Calculated properties

formula  symmetry  functional  electronic DOS in a window of about ±0.4 eV centered on the Fermi energy [states/eV per atom]
CaCo6As4  P-6m2  rev-vdW-DF2  0.712
TiIrGe  P-6m2  mBEEF  0.613
Y2Cr2C3  #12  PBEsol  0.606
CaCu6As2  P4/mmm  r²SCAN  0.313